transition-state theory on r2SCAN+rVV10 predicts that one NH3 molecule in amorphous Si40O70 (SiOₓ, x = 1.75) (at one cell's bottleneck, in a ring of 7 Si and 7 O atoms, centred 1.78 Å from the nearest atom of the undisturbed glass, closest contact N to Si 1.93 Å) (remark: not checked against measurements; the glass is a bond-switching model; uncertain by an order of magnitude or more; a real film may be far more permeable) has a decimal logarithm of the permeability P (mol m⁻¹ s⁻¹ Pa⁻¹) of that simulation cell in the dilute-gas limit at 200 °C of -21.9, a decimal logarithm of the permeability P (mol m⁻¹ s⁻¹ Pa⁻¹) of that simulation cell in the dilute-gas limit at 400 °C of -20.1 and a decimal logarithm of the permeability P (mol m⁻¹ s⁻¹ Pa⁻¹) of that simulation cell in the dilute-gas limit at 900 °C of -18.2.

r²SCAN predicts that tungsten atom replacing iridium at the Σ3 [1-10](112) symmetric tilt grain boundary in IrAl of CsCl type (substituting on the most compressed Ir site, one solute atom per 0.88 nm²) (remark: not checked against measurements) has an E_seg relative to a substitutional site in bulk IrAl (negative if bound) of 0.40 eV.

r2SCAN on r2SCAN+rVV10 geometries gives one Kr atom in amorphous Sc2O3 network (at one cell's bottleneck, in a ring of 5 Sc and 5 O atoms, centred 1.29 Å from the nearest atom of the undisturbed glass, closest contact Kr to O 2.54 Å) (remark: not checked against measurements; a learned potential made the glass; bonds of the glass change; a lower path may be missing) an ETS − E_gas for permeation (TS: highest point of the easiest path through the glass, gas: free-gas reference state) of 6.25 eV and a diffusion barrier (highest point on the lowest-barrier path through the glass, relative to the lowest-energy site) of 3.02 eV.

ωB97M-V//ωB97X-D3(BJ) predicts that the gas-phase dissociation SeMe(NiPr2) → Se(NiPr2) + CH3 (remark: not checked against measurements) has a bond cleavage energy at 0 K of 2.13 eV.

r²SCAN gives an In atom (bonded to 5 O and 1 H; to 6 O without the defect; 2.08 Å from the defect) at an O vacancy holding one H (charge +1; as H on metal; the missing O was bonded to 2 In and 2 Zn; nearest metals Zn at 1.9 Å, In at 2.1 Å, Zn at 2.6 Å, In at 3.0 Å and In at 3.6 Å) in amorphous indium-zinc oxide (1:1 In:Zn) (remark: such values missed their lab check, which had only other elements; a learned potential made the glass) a ¹¹⁵In quadrupole coupling C_Q (eQV_zz/h) of 195 MHz and a η (EFG) of 0.57.

r2SCAN with semicore states gives an O atom (bonded to 2 In and 1 Zn at 1.98 to 2.15 Å) in amorphous indium-zinc oxide (2:1 In:Zn) (defect-free, quenched sample 4) (remark: such values missed their lab check; a learned potential made the glass) a ¹⁷O NMR quadrupolar coupling parameter C_Q of 3.89 MHz.

HISS predicts that an intact Ge-O bond near the HfO2/Ge interface on the (001) face (0.0 Å into the Ge from interface 1, the upper (001) face of Ge against HfO2, total charge 0, reaction: Ge-O + H2 → Ge-H + H-O) (remark: one path at one site in one model; the bonds that change differ from those named; an end point may not be fully relaxed; the path dips below its start; the path dips below its end; not checked against measurements) has an energy of reaction (final minus initial state) of 0.11 eV.

rev-vdW-DF2//r2SCAN+rVV10 gives the etch step *GaF + *NH + HCl(g) → *GaF-Cl + *NH-H (HCl splitting its H-Cl bond over GaF and NH) on GaN(10-10) surface with one terminal Ga-F bond per top-layer Ga and one terminal N-H bond per top-layer N (0.99 nm² cell) (remark: not checked against measurements) an activation barrier relative to the adsorbed reactants of 1.90 eV, a TS energy relative to isolated reactants of 1.48 eV and a reverse activation barrier of 0.47 eV.

r²SCAN gives an added oxygen atom in amorphous W64B20N16 (in one cell, at the most stable site, with nearby atoms W 1.99, W 2.19, W 2.21, W 2.27 Å away) (remark: a most stable site has a host atom moved to another place, and a lower one may have been missed; a learned potential made the glass) a Bader charge QB of oxygen of -1.21 e, an approximate V̄_O per atom of 4.3 Å^3 and a max. displacement u_max of the host atoms (reached by N) of 2.44 Å.

PBEsol gives Al diffusion along the Rh Σ5(001) twist GB (fcc) (remark: the same calculation in r2SCAN missed its lab check) a segregation energy referenced to the solute's lowest-energy site in bulk Rh (negative values favor segregation) of -0.19 eV.

HSE06//r2SCAN+rVV10 predicts that OH-covered m-ZrO2(001) with 7.5 nm⁻² bridge-bonded OH, after one-for-one Cl-for-OH exchange of 5.6 OH nm⁻² (1.07 nm² cell) has a valence band edge of the top half of the slab, referenced to the vacuum level of -8.09 eV and an E_LUMO − E_vac for the upper half of the slab of -3.40 eV.

r²SCAN gives an O atom (bonded to 2 In and 1 Ga; 3.43 Å from the defect) at an O vacancy (charge +2; the missing O was bonded to 3 Ga; nearest metals Ga at 2.2 Å, Ga at 2.5 Å, Ga at 2.6 Å, Ga at 2.8 Å and Ga at 3.1 Å) in amorphous indium-gallium oxide (2:1 In:Ga) (remark: not checked against measurements; a learned potential made the glass; the structure isn't a minimum in HSE06; without the cell's charged background, about 0.2 eV higher per unit of positive charge; with the core hole its sign may differ) an O 1s binding energy shift in the initial-state approximation, relative to the O mean in the pristine film of -0.08 eV and an O 1s BE shift (initial state only, same atom, defective minus pristine) of 0.17 eV.